DFT results

| Formula | Case | Theory | Remark | Ti 2p ΔBE (initial state, defective minus perfect crystal, 2-atom average at 3.0 Å from the defect center) [eV] |
|---|---|---|---|---|
| rutile titanium dioxide | Zr-on-Ti substitution (ZrTi), in the q = 0 charge state | r²SCAN | such values missed their lab check, which had only other elements | -0.13 |